SrPtN in P4/mmm was studied in DFT (r2SCAN), where its V_zz at the Sr nucleus equals 8.52 ×10²¹ V/m², its asymmetry parameter η of the Sr EFG tensor equals 0.00, its magnitude of e²qQ/h at the Sr site equals 62.9 MHz, its highest-frequency Sr NQR line equals 10.5 MHz, its V_zz at the N nucleus equals -0.79 ×10²¹ V/m² and its asymmetry parameter η of the N EFG tensor equals 0.00. monoclinic CuNaS2Sr in P2/c, monoclinic was studied in DFT (r2SCAN), where its V_zz at the Na nucleus equals 0.68 ×10²¹ V/m², its asymmetry parameter η of the Na EFG tensor equals 0.95, its magnitude of e²qQ/h at the Na site equals 1.72 MHz, its highest-frequency Na NQR line equals 0.979 MHz, its V_zz at the Sr nucleus equals 2.01 ×10²¹ V/m² and its asymmetry parameter η of the Sr EFG tensor equals 0.01. Within r²SCAN+rVV10, tetragonal As5Ba8Cl in I-4, tetragonal is found to have a V_zz at the Cl nucleus of 0.51 ×10²¹ V/m², an asymmetry parameter η of the Cl EFG tensor of 0.00, a magnitude of e²qQ/h at the Cl site of 1.00 MHz and a highest-frequency Cl NQR line of 0.500 MHz. orthorhombic Pd2PtTi2 in Cmcm, orthorhombic was studied in DFT (r2SCAN), where its V_zz at the Ti nucleus equals 1.21 ×10²¹ V/m², its asymmetry parameter η of the Ti EFG tensor equals 0.45, its magnitude of e²qQ/h at the Ti site equals 7.21 MHz, its highest-frequency Ti NQR line equals 1.51 MHz, its V_zz at the Pd nucleus equals -6.07 ×10²¹ V/m² and its asymmetry parameter η of the Pd EFG tensor equals 0.07. tetragonal BiMgRh2 in I4/mmm, tetragonal was studied in DFT (r2SCAN), where its V_zz at the Mg nucleus equals -0.97 ×10²¹ V/m², its asymmetry parameter η of the Mg EFG tensor equals 0.00, its magnitude of e²qQ/h at the Mg site equals 4.67 MHz, its highest-frequency Mg NQR line equals 1.40 MHz, its V_zz at the Rh nucleus equals 2.75 ×10²¹ V/m² and its asymmetry parameter η of the Rh EFG tensor equals 0.00. tetragonal MgPd9Ta2 in I4/mmm, tetragonal was studied in DFT (r2SCAN), where its V_zz at the Mg nucleus equals 0.01 ×10²¹ V/m², its V_zz at the Ta nucleus equals -7.12 ×10²¹ V/m², its asymmetry parameter η of the Ta EFG tensor equals 0.00, its magnitude of e²qQ/h at the Ta site equals 546 MHz and its highest-frequency Ta NQR line equals 117 MHz. Within DFT (r2SCAN), Sc5MgP6 in C2/m is found to have a V_zz at the Mg nucleus of 0.07 ×10²¹ V/m², an asymmetry parameter η of the Mg EFG tensor of 0.11, a magnitude of e²qQ/h at the Mg site of 0.320 MHz and a highest-frequency Mg NQR line of 0.096 MHz. Within DFT (r2SCAN), hexagonal Ga3GePd2Y3 in P-62m, hexagonal is found to have a V_zz at the Y nucleus of 4.15 ×10²¹ V/m², an asymmetry parameter η of the Y EFG tensor of 0.77, a V_zz at the Pd nucleus of 11.7 ×10²¹ V/m², an asymmetry parameter η of the Pd EFG tensor of 0.00, a magnitude of e²qQ/h at the Pd site of 187 MHz and a highest-frequency Pd NQR line of 56.0 MHz. orthorhombic Mg4PtY in Pmma, orthorhombic was studied in DFT (r2SCAN), where its V_zz at the Y nucleus equals 6.01 ×10²¹ V/m² and its asymmetry parameter η of the Y EFG tensor equals 0.57. hexagonal B3Ir3Sc in P63/m, hexagonal was studied in DFT (r2SCAN), where its V_zz at the Sc nucleus equals 1.00 ×10²¹ V/m², its asymmetry parameter η of the Sc EFG tensor equals 0.00, its magnitude of e²qQ/h at the Sc site equals 5.30 MHz, its highest-frequency Sc NQR line equals 1.14 MHz, its V_zz at the B nucleus equals -0.67 ×10²¹ V/m² and its asymmetry parameter η of the B EFG tensor equals 0.34. EuMgNi2Ge2 in P-3m1 was studied in DFT (r2SCAN), where its V_zz at the Ge nucleus equals -0.28 ×10²¹ V/m², its asymmetry parameter η of the Ge EFG tensor equals 0.07, its magnitude of e²qQ/h at the Ge site equals 1.33 MHz and its highest-frequency Ge NQR line equals 0.221 MHz. Within DFT (r2SCAN), orthorhombic CrSe3Y in Pnma, orthorhombic is found to have a V_zz at the Y nucleus of -3.61 ×10²¹ V/m², an asymmetry parameter η of the Y EFG tensor of 0.79, a V_zz at the Cr nucleus of -1.24 ×10²¹ V/m², an asymmetry parameter η of the Cr EFG tensor of 0.94, a magnitude of e²qQ/h at the Cr site of 4.51 MHz and a highest-frequency Cr NQR line of 2.57 MHz.